First-principles data

Within PBE0-D3(BJ)//ωB97X-D3(BJ), the gas-phase dissociative ionization e⁻ + Ti(NH2)2(NMe2) → Ti(NH2)(NMe2) + NH2⁺ + 2 e⁻ (remark: not checked against measurements; a structure keeps a stray imaginary mode) is found to have a reaction threshold energy from thermochemistry at 0 K of 15.08 eV.
the SiCl adsorbate layer on the Si termination of hexagonal MoSi2(10-11) (simulation cell of 1.07 nm² in the surface plane) was studied in optB88-vdW//rev-vdW-DF2 (remark: not checked against measurements), where its integral formation energy per adsorbate at 0.9 nm⁻² coverage, vs. SiH4(g), HCl(g) and H2(g) equals -1.61 eV, its integral formation energy per adsorbate at 1.9 nm⁻² coverage, vs. SiH4(g), HCl(g) and H2(g) equals -1.63 eV, its integral formation energy per adsorbate at 2.8 nm⁻² coverage, vs. SiH4(g), HCl(g) and H2(g) equals -1.64 eV, its integral formation energy per adsorbate at 3.7 nm⁻² coverage, vs. SiH4(g), HCl(g) and H2(g) equals -1.50 eV, its integral formation energy per adsorbate at 4.7 nm⁻² coverage, vs. SiH4(g), HCl(g) and H2(g) equals -1.44 eV and its integral formation energy per adsorbate at 5.6 nm⁻² coverage, vs. SiH4(g), HCl(g) and H2(g) equals -1.39 eV.
Within ωB97M-V//ωB97X-D3(BJ), the gas-phase ion-pair formation e⁻ + AlMe(NMe2)2 → AlMe(NMe2)⁺ + NMe2⁻ + e⁻ (remark: not checked against measurements) is found to have a reaction threshold energy from thermochemistry at 0 K of 9.65 eV.
anatase TiO2 co-doped with 1 Be and 2 Ta on Ti sites per 16 formula units (most stable configuration found, fully relaxed cell) was studied in r2SCAN+rVV10 (remark: this method missed its lab check; the rutile cell is partly reconstructed; the rutile cell can't hold a distortion that may lower it; these methods wrongly put other TiO2 phases below rutile), where its relative phase energy E − E(rutile) equals 36.6 meV per formula unit.
Within transition-state theory with Eckart tunneling on PW6B95-D3(BJ)//ωB97X-D3(BJ), gas-phase ligand exchange between SiH2I2 and SiH2Cl2 to form SiHClI2 and SiH3Cl (remark: not checked against measurements) is found to have a base-10 logarithm of the limiting high-pressure rate constant k_∞ in cm³ molecule⁻¹ s⁻¹ at 100 °C of -36.9, a base-10 logarithm of the limiting high-pressure rate constant k_∞ in cm³ molecule⁻¹ s⁻¹ at 200 °C of -32.2, a base-10 logarithm of the limiting high-pressure rate constant k_∞ in cm³ molecule⁻¹ s⁻¹ at 300 °C of -29.2 and a base-10 logarithm of the limiting high-pressure rate constant k_∞ in cm³ molecule⁻¹ s⁻¹ at 400 °C of -27.0.
a wurtzite GaN(0001) capacitor with short-circuited Pd(111) electrodes (8 cation planes thick, fcc Pd strained to fit the film, abrupt single-domain model, at the interface that the polarization points toward) was studied in r2SCAN+rVV10 (remark: not checked against measurements), where its interplanar distance from the film's interfacial cation layer to the nearest electrode plane equals 2.24 angstrom, its out-of-plane buckling of the electrode's atomic layer adjacent to the film equals 0.12 angstrom, its Bader charge per unit area of the electrode half nearer the interface equals -2.81 e/nm², its mean N Bader charge (outermost N sites of the film) equals -1.55 e and its maximum protrusion of film nitrogen beyond the film's outermost cations equals -0.69 angstrom.
Within r2SCAN-D4/SMD//B3LYP-D4, the GeH2(OH)-SnH3 + H2O2 reaction in water (Ge–Sn bond oxidation, cluster model of GeSn) (oxidation by a one-step mechanism, 1 mol dm⁻³ etchant, 3 explicit water molecules added) (remark: this method missed its lab check) is found to have a complexation free energy at 25 °C (reactant complex minus separated reactants) of 17.1 kJ mol⁻¹, a Gibbs energy of the transition state relative to the separated reactants (Ge-O forms, Sn-O forms, Ge-Sn breaks, O-O breaks and 2 H transfers, 25 °C) of 81.5 kJ/mol and a ΔG_PC relative to isolated reactants (T = 25 °C) of -347.6 kJ mol⁻¹.
Within r2SCAN, substitutional N at the O site in low-density amorphous InGaZnO4 (ρ = 4.75 g/cm³) (O site, d(O–Ga) = 1.83, 1.85 Å and d(O–Zn) = 1.90 Å in the pristine structure, E_F = E_CBM, chemical potentials from ½N2 and ½O2) (remark: a learned potential made the glass; not checked against measurements, and a related check on crystals missed; a single hole may be bound too weakly; one site in one model) is found to have an E^f (q = 0) of 4.62 eV.
an adlayer of atomic F on Si-terminated Mo5Si3(110) (1.01 nm² cell) was studied in optB88-vdW//rev-vdW-DF2 (remark: not checked against measurements; the surface itself rearranges; may be far too high, as forms that rebuild the surface were set aside), where its adlayer formation energy per adsorbate at 16.9/nm², with gas-phase F2 as the reference state equals -3.57 eV.
a single Ru adatom on the Mg(0001) surface was studied in transition-state theory on PBEsol with r2SCAN+rVV10's prefactor (remark: the same calculation in r2SCAN+rVV10 missed its lab check on barriers; the adatom is metastable, as it's lower once it enters or rearranges the surface; functionals disagree on its spin; only a scale, as the barrier is under 3 kT), where its site-to-site jump frequency per path along the easiest direction at 100 °C equals 1.3e+11 s⁻¹, its site-to-site jump frequency per path along the easiest direction at 250 °C equals 3.1e+11 s⁻¹ and its site-to-site jump frequency per path along the easiest direction at 400 °C equals 4.9e+11 s⁻¹.
germanium-doped Hf0.5Zr0.5O2 in the polar Pca2_1 phase, Ge on 6.25% of cation sites ((111) film with ε_xx = ε_yy = -1% in the film plane, one quasirandom Hf15Zr15Ge2O64 supercell, monodomain, index 1 for the long axis, index 3 for the polarization direction relative to fluorite) was studied in PBEsol (remark: not checked against measurements), where its C11 equals 333 GPa, its C22 equals 375 GPa, its C33 equals 377 GPa, its C23 equals 132 GPa, its C13 equals 108 GPa and its C12 equals 133 GPa.
Within rev-vdW-DF2//r2SCAN+rVV10, the reaction Hf(OCH3)* + F* + CH3OH(g) → Hf(OCH3)2* + HF(g) at a top Hf atom (originally bonded to 6 F) on (100) HfF4 surface (lateral cell area of 1.52 nm²) (remark: not checked against measurements; a state may be metastable) is found to have a reaction energy of the ligand's uptake of 0.22 eV.